{"formula": "LiHgN", "sg": "R3m", "xc": "r²SCAN", "formation energy [eV per atom]": -0.27}
{"formula": "Mg2CdC3N6", "sg": "C2/m", "xc": "PET-OMAD-S (machine-learned potential)", "formation energy [eV per atom]": -0.45}
{"formula": "AuGeP", "sg": "P3m1", "xc": "SOGGA", "formation energy [eV per atom]": 0.03}
{"formula": "K2CaMgF6", "sg": "Fm-3m", "xc": "DFT-LDA", "formation energy [eV per atom]": -3.55}
{"formula": "Ca5P8", "sg": "C2/m", "xc": "DFT-LDA", "formation energy [eV per atom]": -0.98}
{"formula": "Pt2CuGa", "sg": "Cmmm", "xc": "PET-MAD-S 1.6 (machine-learned potential)", "formation energy [eV per atom]": -0.50}
{"formula": "KAlGeO4", "sg": "I-4", "xc": "PBEsol+D3(BJ)", "formation energy [eV per atom]": -2.27}
{"formula": "Ti4CdAg", "sg": "P4/mmm", "xc": "BEEF-vdW", "formation energy [eV per atom]": -0.03}
{"formula": "Cs3AsO4", "sg": "P6_3", "observed": "Cs3AsO4 (phase not stated): formation enthalpy = -1668.5 kJ/mol (298.15 K)", "xc": "SevenNet-0 (machine-learned potential)", "formation energy [eV per atom]": -1.67}
{"formula": "ordered In0.5Al1.5NP", "sg": "P3m1", "xc": "MACE-MPA-0 (machine-learned potential)", "formation energy [eV per atom]": -0.49}
{"formula": "CaYRh2", "sg": "P4/mmm", "xc": "r²SCAN", "formation energy [eV per atom]": -0.64}
{"formula": "Na2YAgI2Br4", "sg": "P1", "xc": "SOGGA", "formation energy [eV per atom]": -1.43}
{"formula": "KLaTl2I6", "sg": "R3", "xc": "PET-OMAD-S+D3(BJ) (machine-learned potential)", "remark": "doubtful: it relaxed to a cell whose proportions differ from the given one's by over 8%", "formation energy [eV per atom]": -1.30}
{"formula": "W2Co", "sg": "Fmmm", "xc": "DFT-LDA", "formation energy [eV per atom]": 0.05}
{"formula": "SrNiRuGe2", "sg": "I-4m2", "xc": "r2SCAN+rVV10", "formation energy [eV per atom]": -0.55}
{"formula": "Zn3Pt6CoNi2", "sg": "C2/m", "xc": "DFT-LDA", "remark": "doubtful: it includes the strain energy of another functional's geometry", "formation energy [eV per atom]": -0.30}
{"formula": "LaPdAg2", "sg": "R3m", "xc": "AM05", "formation energy [eV per atom]": -0.32}
{"formula": "AgCu2InS4", "sg": "I-42m", "xc": "HSE", "remark": "doubtful: it includes the strain energy of another functional's geometry", "formation energy [eV per atom]": -0.27}
{"formula": "ordered Rb2S0.5Se0.5", "sg": "P4/mmm", "xc": "GGA-PBEsol", "formation energy [eV per atom]": -1.04}
{"formula": "ordered Cd0.25Hg0.375Zn0.375Se", "sg": "P3m1", "xc": "GGA-PBEsol", "formation energy [eV per atom]": -0.44}
{"formula": "ordered FeAl0.5Ga1.5O4", "sg": "R-3m", "xc": "r²SCAN", "remark": "not the ground state", "formation energy [eV per atom]": -2.04}
{"formula": "Pb2SnSTeSe", "sg": "Imm2", "xc": "GGA-PBEsol", "remark": "doubtful: it relaxed to a cell whose proportions differ from the given one's by over 8%", "formation energy [eV per atom]": -0.43}
{"formula": "Ti3Ga5", "sg": "Pmmm", "xc": "GGA-PBEsol", "formation energy [eV per atom]": -0.50}
{"formula": "ordered AgHgPSe1.5S2.5", "sg": "P1", "xc": "PBEsol+D3(BJ)", "remark": "doubtful: it includes the strain energy of another functional's geometry", "formation energy [eV per atom]": -0.20}